Simulation summary

- Pb2ZrTiO6 (space group R3m), In on Pb's site, on the 3a site with 9 O neighbours at a mean 2.77 Å: r2SCAN Q_Bader(In), q = +1 1.94 e, Q_Bader(In), q = -1 0.82 e
- InGaZnO4 with an amorphous structure, O atom (bonded to 1 In, 1 Ga and 2 Zn; 3.55 Å from the defect) at interstitial H (charge -1; as a hydroxyl; nearest metals Ga at 2.5 Å, Ga at 2.5 Å, Ga at 2.8 Å, Ga at 2.9 Å and In at 3.0 Å): HSE06 on r2SCAN geometries (remark: such values missed their lab check; a learned potential made the glass; metals trap two of the electrons, and in HSE06 such forms are almost never as stable as charge +1; includes a lasting rearrangement of the glass) electric quadrupole coupling constant C_Q of the O-17 nucleus -2.76 MHz
- tetragonal NbAs (space group I4_1md), self-supporting film (orientation (001), thickness 1.18 nm), 8 atomic layers, unlike faces with the top one Nb-terminated, with 8.3 Cl atoms/nm² adsorbed in an ordered layer on the top face, 300 K, current along the more conductive in-plane <100> axis: r2SCAN (remark: not checked against measurements) G_ball/W 7.11 G₀/nm, area-normalized ballistic conductance 0.468 ×10¹⁵ S/m², ballistic conductance per area normalized to the bulk value 9.27, fraction of bulk conductivity at the same constant scattering time 7.91
- the gas-phase dissociative ionization e⁻ + ReO2Cl → ReOCl⁺ + O + 2 e⁻: PBE0-D3(BJ)//ωB97X-D3(BJ) (remark: not checked against measurements) thermodynamic threshold (T = 0 K) 15.51 eV
- clean W(110) surface, reaction C4H10O3P* + H2O → BuPO3H2 + OH* at a full inhibitor layer of butylphosphonic acid (bound by BuPO3H2 → PC4H10O3* + ½ H2; 5.4 per nm²), 1.48 nm² cell, gas at 10 Pa: transition-state theory on r2SCAN+rVV10 (remark: this method missed its lab check on layers' densities and losses; other bonds change too; the loss may only thin the layer) log10 of the net rate per site in s⁻¹ at 150 °C, ignoring competing reactions -12.3, log10 of the net rate per site in s⁻¹ at 250 °C, ignoring competing reactions -8.2, log10 of the net rate per site in s⁻¹ at 350 °C, ignoring competing reactions -6.4, log10 of the net rate per site in s⁻¹ at 450 °C, ignoring competing reactions -5.5
- amorphous SiO2 film surface with an areal OH density of 4.1/nm², reaction [C2H5O]* + MoO2Cl2 → Cl* + [C2H5O]MoO2Cl at a full inhibitor layer of ethanol (bound by EtOH + OH* → C2H5O* + H2O; 3.4 per nm²), less one molecule per cell,, 1.45 nm² cell, gas at 10 Pa: transition-state theory on HSE06-D3(BJ)//r2SCAN+rVV10 (remark: not checked against measurements; one patch of a glass that a learned potential made; the slab has a lower form; with estimated vibrations) log k (base 10, k in s⁻¹) for the surface reaction from the adsorbed state at 400 °C 3.0
- Al(OH) + O⁺ dissociation channel of isolated AlO(OH)⁺: ωB97M-V//ωB97X-D3(BJ) (remark: not checked against measurements) 0 K dissociation energy 8.39 eV
- Pbcn-phase Hf0.5Zr0.5O2 with Zn substituting 3.12% of the cations, compensated by O vacancies at 1.56% of O sites, stress-free, one quasi-random Zr16Hf15ZnO63 cell: HSE06 on r2SCAN+rVV10 geometries (remark: not checked against measurements) highest occupied state relative to that of the ferroelectric Pca2_1 phase (anion alignment) -0.13 eV, conduction-band-minimum shift from the polar Pca21 phase's value, anion-aligned -0.03 eV
- F⁻ production by DEA to gas-phase SbFBr2 with SbBr2 as the neutral fragment: B2GP-PLYP-D3(BJ)//ωB97X-D3(BJ) (remark: not checked against measurements) thermodynamic threshold (T = 0 K) 1.14 eV
- single CH4 molecule on freestanding graphene with a pore formed by removing two fused rings (ten carbons) and capping each of the 8 edge atoms with one H, at the transition state for passing through: r2SCAN+rVV10 (remark: within the noise) 13th highest harmonic frequency from the guest-only partial Hessian 92 1/cm, harmonic wavenumber of the guest with the sheet held still (14th highest mode, negative if imaginary) -27 cm-1
- Si0.5Ge0.5(100)-(2×1), with one H on each dimer atom, etch step (*Ge)(*Si)Si(OH)2 + H2O(g) → (*Ge)Si(OH)3 + *SiH (H2O breaking the Si-Si back bond; once the site has reacted with 1 H2O), at the Si that starts bonded to O at 1.64, O at 1.65, Si at 2.36 and Ge at 2.41 Å, whose 2.36 Å bond breaks, 1.22 nm² cell: r2SCAN+rVV10 (remark: one random arrangement of the alloy; so low a frequency is only rough) lower limit of the transition-state imaginary vibrational frequency 104 1/cm
- dangling bond of Ge3≡Ge• type near the Ge(001)/GeO2 interface (model 2), 0.2 Å into the Ge from interface 2, total charge 0, reaction: Ge• + H2 → Ge-H + H: HISS (remark: one path at one site in one model; the released atom ends up bonded, not free; not checked against measurements) formation energy of the initial state from the neutral dangling bond and gas-phase H2 0.16 eV, transition-state energy relative to the isolated neutral dangling bond and gas-phase H2 1.53 eV, energy of the reaction-path end point relative to the neutral dangling bond and H2 at infinite separation 0.15 eV, total-energy change from separated reactants to separated products 1.36 eV
- bare (110) face of RuAl, Cl atom (bonded to H, and to Ru of the surface) of intact adsorbed HCl, coverage 1.00 per nm²: r2SCAN ΔSCF on r2SCAN+rVV10 geometries (remark: its lab check passed, but had no case like this; at best metastable, as a reacted form is lower) Cl 2p3/2 core-level binding energy relative to E_F (calibrated against one experimental peak) 200.71 eV
- CH3N(C)CHC(a) → CH3NC(a) + CHC(a) on the cobalt (0001) surface: harmonic transition-state theory on optB88-vdW//rev-vdW-DF2 (remark: the same calculation in rev-vdW-DF2 missed its lab check on barriers) log10(k_f/s⁻¹) at 200 °C 1.6, log10(k_f/s⁻¹) at 300 °C 3.6, log10(k_f/s⁻¹) at 400 °C 5.1, log10 of the backward rate constant in site⁻¹ s⁻¹ at 300 °C and unit coverages 1.5
- an extra La atom in hydrogenated amorphous carbon (a-C:H) with 36% H, Fermi level at mid-gap: r2SCAN (remark: not checked against measurements; the glass is a bond-switching model; no lower charge was tried) equilibrium charge state 0.00 e
- a-In-Zn-O (cation ratio In:Zn = 1:3), O atom (bonded to 2 In and 2 Zn; 2.88 Å from the defect) at an O vacancy holding one H (charge +1; as H on metal; the missing O was bonded to 2 In and 2 Zn; nearest metals In at 2.1 Å, Zn at 2.2 Å, In at 2.5 Å, Zn at 2.7 Å and Zn at 2.7 Å): r2SCAN (remark: such values missed their lab check; a learned potential made the glass) electric quadrupole coupling constant C_Q of the O-17 nucleus 3.80 MHz, quadrupole asymmetry parameter η 0.88
- amorphous Al2O3 with 7.2 OH per nm², reaction [C2H3O2]* + Mo(MeCp)(CO)2(NO) → [C2H3O2]Mo(MeCp)(CO)(NO)* + CO (Mo(MeCp)(CO)2(NO) = dicarbonyl(methylcyclopentadienyl)(nitrosyl)molybdenum) at a full inhibitor layer of acetic acid (bound by AcOH + OH* → C2H3O2* + H2O; 5.4 per nm²), 1.11 nm² cell: optB88-vdW//r2SCAN+rVV10 (remark: not checked against measurements; from a constrained structure, not a true saddle; one patch of a glass that a learned potential made; the reference layer relaxed to a lower form; the slab has a lower form) saddle-point energy relative to the isolated reactants 0.77 eV, activation barrier from the adsorbed state 1.61 eV
- monoclinic (P21/c) Hf0.5Zr0.5O2 with Zn on 3.12% of the cation sites and compensating vacancies on 1.56% of the O sites, clamped to the polar phase's (001) plane at -2% biaxial strain, in its own lowest orientation, one quasi-random Zr16Hf15ZnO63 cell: r2SCAN+rVV10 (remark: not checked against measurements) theoretical energy gap (counting any defect levels) 4.2 eV
- one W atom on an unsupported 1H-MoS2 monolayer in which a single Mo is replaced with Nb: r2SCAN+rVV10 (remark: this method missed its lab check; the path crosses beside the opening) relative energy of the permeation transition state (reference: isolated atom) -1.46 eV, energy change on moving one W atom from the bulk to the transition state for crossing the sheet 6.90 eV, energy change from an adatom on the pristine sheet to the transition state for crossing the sheet 0.47 eV
- Nb (space group Im-3m), V on Nb's site at the coherent twin boundary on (112), after sliding sideways from the ideal structure: PBEsol on r2SCAN geometries (remark: not checked against measurements; the reference site may not be converged; this method finds another magnetic state) segregation energy at the site closest to the fault plane (negative = bound) -0.040 eV
- shorted MIM capacitor with a wurtzite Al0.67Sc0.33N(0001) layer and SrNbO3(001) electrodes (SrO termination), 8 cation planes thick, ordered alloy with zigzag chains of the rarer cation, cubic perovskite SrNbO3 strained to fit the film, abrupt single-domain model: TASK on r2SCAN+rVV10 geometries (remark: the same calculation in HSE06 missed its lab check; an electrode reconstructed; carriers spilled into the film in r2SCAN+rVV10, so barriers and fields reflect a pinned band edge, not the interface) electron barrier height for polarization directed away from the interface 1.76 eV, n-type SBH (polarization into the interface) -0.96 eV, hole SBH at the interface on the tail side of the polarization vector 1.30 eV, hole injection barrier at the electrode to which the polarization points 4.01 eV
- interstitial H near the interface of SiO2 on Si(001) (model 2), 5.3 Å into the amorphous SiO2 from interface 1, bonded to 1 O at charge +1, bonded to 1 Si at charge -1: HSE06 (remark: one site in one model; its depth differs with its charge; this method missed its lab check) effective correlation energy U_eff at charge state 0 -1.04 eV
- strained Si(001)-2x1:Cl (+1.5% in-plane, negative for compression), reaction SiCl2(g) + Cl* → SiCl3* (insertion in a surface bond) at a surface Si atom, 2.44 nm² cell: ωB97M-V//r2SCAN+rVV10 with a CCSD(T) cluster correction (remark: not checked against measurements) precursor-state adsorption energy before reaction (negative = bound) -0.28 eV, energy change on going from the separated reactants to the product -1.72 eV
- the aqueous reaction H2SO4 + Ga(OH)2(AsH2)(H2O) → S(O)2(OH)(OGa(OH)2(H2O)) + AsH3, undissociated molecules at 1 mol/L in pure water, no explicit solvent: LC-ωPBE-D3(BJ)/SMD//B3LYP-D4 (remark: checked against only a few measurements) Δ_rG(25 °C) -60.8 kJ/mol